DFT results

Compound, Symmetry, System, Theory, Result, experiment
Ca3NAs, Pm-3m, -, PET-OMat-S+D3(BJ) (machine-learned potential), bulk elastic modulus 67 GPa, -
Ag2NiSn intermetallic, P4/nmm, -, r²SCAN, average DOS within approximately ±0.4 eV of the Fermi level 0.420 states/eV per atom, -
Al2NP, R3m, "neutral H interstitial, 28-atom cell, from the pure elements", GGA-PBEsol, energy of formation 0.65 eV, -
WC-type MoN, P-6m2, "(11-20) surface, 8.6 Å film", AM05, workfunction 4.37 eV, MoN (phase not stated): work function = 5.33 eV (capacitor top electrode material)
hcp Pd, P63/mmc, "(10-10) surface, 7.1 Å film", MEAM (force field), surface formation energy 1.32 J/m2, "Pd (fcc, Fm-3m): mean surface energy = 2.1 J/m²"
MgZn2Te3, P3m1, "neutral Zn vacancy (site 1 of 2), 24-atom cell", GGA-PBEsol, "avg. 1NN radial relaxation around the defect (+ outward, − inward) -0.138 angstrom; maximum host-atom displacement 0.352 angstrom", -
potassium zinc sulfide K6ZnS4, P63mc, "As_S defect (7-fold site), x_As = 6.25%", GGA-PBEsol, a 9.691 angstrom; cell parameter along the c axis 7.613 angstrom; ⟨d_NN⟩ at the dopant site 2.470 angstrom; change in average atomic volume 1.156 %, -
lead cadmium telluride PbCdTe2, R3m, -, PET-OMat-S+D3(BJ) (machine-learned potential), formation energy -0.14 eV/atom, -